Simulation summary

Calculations on a V(Cu)⁰ center (next to 4 Cu, 1 Ni and 7 Pt) in orthorhombic Cu6 Ni1 Pt5 (#71) (36-atom supercell) with WC yield a density of states within about 0.4 eV of the Fermi level of 1.210 states/eV per atom, a spin polarisation near the Fermi level of -12.70 %, a net spin moment of the cell of 1.856 μB and a largest spin moment on one atom of 0.432 μB. With HSE06, we obtain for an As(S)⁰ center (site 2 of 2) in monoclinic As1 S2 Sc4 Si1 (#10) (32-atom supercell) a density of states within about 0.4 eV of the Fermi level of 0.188 states/eV per atom. With v2-sregTM, we obtain for a Sn(Ga) center in tetragonal Ca2 Ga1 In1 N2 (#99) (1 of 4 replaced) (remark: doubtful) a density of states within about 0.4 eV of the Fermi level of 0.111 states/eV per atom. With vdW-DF2, we obtain for a Cr(Y) center in orthorhombic yttrium nickelate perovskite (1 of 8 replaced) (remark: doubtful: the cells may differ in a second way, such as a distortion that only some of them made, so their differences needn't come from the stated change) a density of states within about 0.4 eV of the Fermi level of 0.256 states/eV per atom and a spin polarisation near the Fermi level of 16.94 %. Calculations on a V(Mn)⁰ center (next to 2 Co, 4 Fe and 2 Mn) in monoclinic Co1 Fe4 Mn3 (#12) (32-atom supercell) with r2SCAN+rVV10 (remark: doubtful: the cell may not be fully relaxed) yield a density of states within about 0.4 eV of the Fermi level of 0.721 states/eV per atom, a spin polarisation near the Fermi level of -44.25 %, a net spin moment of the cell of 88.99 μB and a largest spin moment on one atom of 3.635 μB. Calculations on rhombohedral C1 Sb1 Ti2 (#166) with vdW-DF2 yield a density of states within about 0.4 eV of the Fermi level of 0.841 states/eV per atom. With r2SCAN+rVV10, we obtain for a V(Ir)⁰ center (site 3 of 3) in orthorhombic Ir3 Mo2 Pt1 W2 (#25) (32-atom supercell) a density of states within about 0.4 eV of the Fermi level of 0.569 states/eV per atom. With r²SCAN, we obtain for a Zn(Cu)⁰ center in cubic Cu1 Pd1 Zn2 (#225) (32-atom supercell) a density of states within about 0.4 eV of the Fermi level of 0.283 states/eV per atom. Calculations on monoclinic iron(III) phosphide (FeP) (#12) with HSE06 yield a density of states within about 0.4 eV of the Fermi level of 0.299 states/eV per atom. With HISS+SOC, we obtain for monoclinic Re2 Ta2 W3 (#8) a density of states within about 0.4 eV of the Fermi level of 0.292 states/eV per atom. Calculations on Br substituting for Se (site 4 of 4) in Ta2NbMoSe8 (Imm2) (1 in 16) with HSE06+D3(BJ) (remark: doubtful: the cells may differ in a second way, such as a distortion that only some of them made, so their differences needn't come from the stated change) yield a density of states within about 0.4 eV of the Fermi level of 0.349 states/eV per atom. With r2SCAN-L, we obtain for Sr substituting for La in CaLaPd5P2 (P4/mmm) (1 in 4) a density of states within about 0.4 eV of the Fermi level of 0.283 states/eV per atom. Calculations on an Al(As) center in tetragonal As1 Pd5 Sc1 (#123) (1 of 4 replaced) with r²SCAN yield a density of states within about 0.4 eV of the Fermi level of 0.197 states/eV per atom. Calculations on trigonal Co1 Hf6 P2 (#157) with r2SCAN+SOC yield a density of states within about 0.4 eV of the Fermi level of 0.632 states/eV per atom. With r²SCAN, we obtain for trigonal Nb1 S3 Se1 W1 (#156) a density of states within about 0.4 eV of the Fermi level of 0.369 states/eV per atom. Calculations on tetragonal Au1 Co2 S4 (#141) with GAM yield a density of states within about 0.4 eV of the Fermi level of 0.530 states/eV per atom.